Computed values

Formula, Case, Theory, Remark, Quadrupole coupling C_Q of ¹¹⁵In [MHz]
amorphous InGaZnO₄, "In atom (bonded to 5 O; 2.63 Å from the defect) at an O vacancy holding two H (charge +2; as one H on metal and a hydroxyl; the missing O was bonded to 3 In and 1 Zn; nearest metals In at 1.8 Å, Zn at 2.0 Å, In at 2.4 Å, In at 2.6 Å and Ga at 3.5 Å)", LAK on r²SCAN geometries, "such values missed their lab check, which had only other elements; a learned potential made the glass; includes a lasting rearrangement of the glass", 246